First-principles data

| compound | system | method | remark | log10 of the Mo(110)/SiO₂ uptake rate ratio at 250 °C | log10 of the Mo(110)/SiO₂ uptake rate ratio at 400 °C | log10 of the Mo(110)/SiO₂ uptake rate ratio at 550 °C |
|---|---|---|---|---|---|---|
| clean Mo(110) vs. amorphous SiO₂ with 4.1 OH/nm² | initial uptake of MoCl5 after the inhibitor N,N-dimethylaniline (100 Pa; a layer with a one-molecule gap in each cell wherever it stays), under 10 Pa of precursor | transition-state theory on optB88-vdW//r2SCAN+rVV10 (no better than guessing on published processes) | r2SCAN+rVV10 missed its lab check on sticking probabilities; first steps on ideal surfaces, not a film's selectivity; one patch of a glass that a learned potential made; the slab has a lower form; this approach missed its lab check on selectivity; uptake on Mo(110) may be too high; uptake on SiO2 may be too low | 0.0 | 0.4 | 1.0 |